Simulation summary

r2SCAN+rVV10 gives the reaction [C12H28NSi]* + HfCl4 → Cl* + [C12H28NSi]HfCl3* at a full inhibitor layer of (dimethylamino)dimethyl(octyl)silane (bound by SiMe2(nOct)(NMe2) → SiC12H28N* + ½ H2; 1.9 per nm²) on bare ruthenium(0001) (1.57 nm² surface unit cell) (remark: an unconfirmed saddle) a Bader atomic charge of the Ru atom taking part in the reaction, at the transition state of 0.04 e, a Bader atomic charge of the N atom taking part in the reaction, at the transition state of -1.44 e, a Bader atomic charge of the Hf atom taking part in the reaction, at the transition state of 2.38 e and a Bader atomic charge of the Cl atom taking part in the reaction, at the transition state of -0.60 e.